1. MnNiAl2 (space group P4/mmm), (110) surface, 3.9 Å film: PBE work function 4.6 eV